Computed values

magnesium manganese iron oxide Mg30MnFeO32 in P4/mmm | r2SCAN+U shifted to the HSE06 gap | n(E ⊥ c) at 589 nm 1.75 | RI at 589 nm (along c) 1.77
Ca3H5Br in Cmcm | r2SCAN + SOC | spin-orbit-induced spin splitting in the valence band 0.00 meV | VB spin-splitting coefficient α 0.00 eV Å | conduction-electron spin splitting 0.00 meV | CB spin-splitting coefficient α 0.00 eV Å